A gallium substitutional on magnesium (Ga_Mg) in ordered Mg₀.₅Zn₀.₅Se (space group P-4m2, No. 115) (substituted fraction x = 1/8) was studied in DFT (PBE), where its net spin moment of the cell equals 0.926 μB and its largest spin moment on one atom equals 0.183 μB.
Within r2SCAN meta-GGA, a nickel substitutional on silver (Ni_Ag) (site 2 of 2) in ordered KAgSi₀.₅Ge₀.₅O₃ (space group C2, No. 5) (substituted fraction x = 1/6) is found to have a net spin moment of the cell of 1 μB and a largest spin moment on one atom of 0.944 μB.
A bromine substitutional on selenium (Br_Se) (next to 1 Cd and 3 Mg) in ordered Mg₀.₅Cd₀.₅Se (space group P6₃mc, No. 186) (Br doping level: 25%) was studied in r2SCAN meta-GGA (remark: doubtful), where its net spin moment of the cell equals 0.029 μB and its largest spin moment on one atom equals 0.003 μB.
Within PBE+D3, Bi substituting for Se in InGaSeTe (space group P-6m2) (12.5% Bi) (remark: doubtful: the moment doesn't fit the electron count, so bands are partly filled on this k-mesh) is found to have a net spin moment of the cell of 0.774 μB and a largest spin moment on one atom of 0.196 μB.
Within DFT (PBEsol), a neutral Ge vacancy (next to 3 Si and 1 Sn) in Sn4Ge3Si5 (space group Cm) (36-atom cell) (remark: doubtful) is found to have a net spin moment of the cell of 0.180 μB and a largest spin moment on one atom of 0.014 μB.
A magnesium substitutional on scandium (Mg_Sc) in zinc-blende ScN (Mg doping level: 3.7%) was studied in DFT (PBEsol), where its net spin moment of the cell equals 0.990 μB and its largest spin moment on one atom equals 0.065 μB.
Within DFT-LDA, S substituting for I in a sheet of ZnI2 (1 in 24) is found to have a net spin moment of the cell of 1 μB and a largest spin moment on one atom of 0.632 μB.
A nitrogen substitutional on oxygen (N_O) in Föppl-structure LiO (substituted fraction x = 1/16) was studied in revPBE+D3(BJ), where its net spin moment of the cell equals 1 μB and its largest spin moment on one atom equals 0.587 μB.
Within r2SCAN meta-GGA, Sb substituting for Si (site 2 of 2) in GeSi5N8 (space group I-4) (1 in 10) is found to have a net spin moment of the cell of 1 μB and a largest spin moment on one atom of 0.182 μB.
Within DFT (PBEsol), a neutral vacant magnesium site (Va_Mg) in MgSiO₃ (space group R3c, No. 161) (40-atom supercell) is found to have a net spin moment of the cell of 2 μB and a largest spin moment on one atom of 0.205 μB.
Within DFT (PBEsol), an iron substitutional on zinc (Fe_Zn) in ZnO (space group I4/mmm, No. 139) (25% Fe-doped, under -0.8% (001) epitaxial strain) is found to have a net spin moment of the cell of 4.035 μB and a largest spin moment on one atom of 3.587 μB.
Ge substituting for In in wurtzite InP (space group P63mc) (1 in 18) was studied in r2SCAN meta-GGA (remark: doubtful), where its net spin moment of the cell equals 0.250 μB and its largest spin moment on one atom equals 0.029 μB.
Within r2SCAN meta-GGA, a neutral vacant tungsten site (Va_W) in a sheet of WTe₂ (36-atom supercell) (remark: doubtful) is found to have a net spin moment of the cell of 2.002 μB.
An iron substitutional on cobalt (Fe_Co) in H₄CoO₂Cl₂ (space group C2/m, No. 12) (substituted fraction x = 1/4) was studied in DFT (PBEsol), where its net spin moment of the cell equals 13 μB and its largest spin moment on one atom equals 3.615 μB.
Within DFT (PBE), N substituting for O in alpha-quartz GeO2 (space group P3121) (1 in 18) is found to have a net spin moment of the cell of 1 μB.
Within DFT (PBEsol), Ta substituting for Zr in Hf2ZrTiO8 (space group P-42m) (1 in 4) is found to have a net spin moment of the cell of 1 μB and a largest spin moment on one atom of 0.218 μB.